{"formula": "GaSiO3", "sg": "P-31m", "xc": "r2SCAN meta-GGA", "lattice thermal conductivity in its best direction at 300 K by the Boltzmann equation in r2SCAN [W/(m K)]": 49.70, "rise in the lattice thermal conductivity in r2SCAN at 300 K with one isotope of each element [%]": 1.33}
{"formula": "Mg2ZnS3", "sg": "Cmc21", "case": "temperature: 300", "xc": "r²SCAN+rVV10", "lattice thermal conductivity in its best direction at 300 K by the Boltzmann equation in r2SCAN [W/(m K)]": 15.59, "mean lattice thermal conductivity with one isotope of each element at 300 K by the Boltzmann equation in r2SCAN [W/(m K)]": 14.41, "share of the heat-carrying phonons' scattering that is by four-phonon collisions at 300 K by the Boltzmann equation in r2SCAN [%]": 9.8, "free path beyond which half of the heat is carried at 300 K by the Boltzmann equation in r2SCAN [nm]": 97.2, "lattice thermal conductivity along a at 300 K by the Boltzmann equation in r2SCAN [W/(m K)]": 12.45, "lattice thermal conductivity along b at 300 K by the Boltzmann equation in r2SCAN [W/(m K)]": 13.46}
{"formula": "CuGeAsTe", "sg": "Pmn21", "case": "temperature: 300", "xc": "r2SCAN meta-GGA", "remark": "without scattering by electrons; metallic, and in good metals electrons carry most of the heat; the lattice part leaves out scattering by electrons, so may be too high", "lattice thermal conductivity in its best direction at 300 K by the Boltzmann equation in r2SCAN [W/(m K)]": 10.86, "mean lattice thermal conductivity with one isotope of each element at 300 K by the Boltzmann equation in r2SCAN [W/(m K)]": 10.35, "lattice thermal conductivity along a at 300 K by the Boltzmann equation in r2SCAN [W/(m K)]": 10.86, "lattice thermal conductivity along b at 300 K by the Boltzmann equation in r2SCAN [W/(m K)]": 10.39, "lattice thermal conductivity along c at 300 K by the Boltzmann equation in r2SCAN [W/(m K)]": 9.11}
{"formula": "Sr3Al2P4", "sg": "C2/c", "xc": "r²SCAN+rVV10", "lattice thermal conductivity in its best direction at 300 K by the Boltzmann equation in r2SCAN [W/(m K)]": 3.01}
{"formula": "Zn3BeTe4", "sg": "I-42m", "case": "temperature: 300", "xc": "r²SCAN+rVV10", "lattice thermal conductivity in its best direction at 300 K by the Boltzmann equation in r2SCAN [W/(m K)]": 16.17, "mean lattice thermal conductivity with one isotope of each element at 300 K by the Boltzmann equation in r2SCAN [W/(m K)]": 16.53, "share of the heat-carrying phonons' scattering that is by four-phonon collisions at 300 K by the Boltzmann equation in r2SCAN [%]": 14.2, "free path beyond which half of the heat is carried at 300 K by the Boltzmann equation in r2SCAN [nm]": 349.5, "lattice thermal conductivity along a at 300 K by the Boltzmann equation in r2SCAN [W/(m K)]": 16.17, "lattice thermal conductivity along b at 300 K by the Boltzmann equation in r2SCAN [W/(m K)]": 16.17}
{"formula": "Sc2SeO6", "sg": "P212121", "xc": "r2SCAN meta-GGA", "lattice thermal conductivity in its best direction at 300 K by the Boltzmann equation in r2SCAN [W/(m K)]": 4.49}
{"formula": "BiSb3Te6", "sg": "Pm", "xc": "r²SCAN+rVV10", "lattice thermal conductivity in its best direction at 300 K by the Boltzmann equation in r2SCAN [W/(m K)]": 1.79}
{"formula": "AlSb", "sg": "F-43m", "xc": "r²SCAN+rVV10", "lattice thermal conductivity in its best direction at 300 K by the Boltzmann equation in r2SCAN [W/(m K)]": 56.30}
{"formula": "MgBe2Se3", "sg": "Cc", "xc": "r2SCAN meta-GGA", "lattice thermal conductivity in its best direction at 300 K by the Boltzmann equation in r2SCAN [W/(m K)]": 20.03}
{"formula": "GaAlP2", "sg": "P-4m2", "case": "temperature: 300, grain: 2", "xc": "r2SCAN meta-GGA", "lattice thermal conductivity in its best direction at 300 K by the Boltzmann equation in r2SCAN [W/(m K)]": 57.30, "mean lattice thermal conductivity with one isotope of each element at 300 K by the Boltzmann equation in r2SCAN [W/(m K)]": 54.13, "share of the heat-carrying phonons' scattering that is by four-phonon collisions at 300 K by the Boltzmann equation in r2SCAN [%]": 5.7, "free path beyond which half of the heat is carried at 300 K by the Boltzmann equation in r2SCAN [nm]": 327.2, "lattice thermal conductivity along a at 300 K by the Boltzmann equation in r2SCAN [W/(m K)]": 57.30, "lattice thermal conductivity along b at 300 K by the Boltzmann equation in r2SCAN [W/(m K)]": 57.30}
{"formula": "Cd3Se2S", "sg": "Cmc21", "xc": "r²SCAN+rVV10", "lattice thermal conductivity in its best direction at 300 K by the Boltzmann equation in r2SCAN [W/(m K)]": 4.81}
{"formula": "BCTSe", "sg": "Ama2", "xc": "r²SCAN+rVV10", "lattice thermal conductivity in its best direction at 300 K by the Boltzmann equation in r2SCAN [W/(m K)]": 1.54}
{"formula": "MgZn2P2", "sg": "P-3m1", "xc": "r²SCAN+rVV10", "lattice thermal conductivity in its best direction at 300 K by the Boltzmann equation in r2SCAN [W/(m K)]": 4.34}
{"formula": "Ba3Sc2O6", "sg": "I4/mmm", "xc": "r2SCAN meta-GGA", "lattice thermal conductivity in its best direction at 300 K by the Boltzmann equation in r2SCAN [W/(m K)]": 5.04}
{"formula": "barium calcium tungsten oxide", "sg": "I4/m", "xc": "r2SCAN meta-GGA", "lattice thermal conductivity in its best direction at 300 K by the Boltzmann equation in r2SCAN [W/(m K)]": 1.48}
{"formula": "La2ZnO4", "sg": "Pnma", "xc": "r2SCAN meta-GGA", "lattice thermal conductivity in its best direction at 300 K by the Boltzmann equation in r2SCAN [W/(m K)]": 4.52}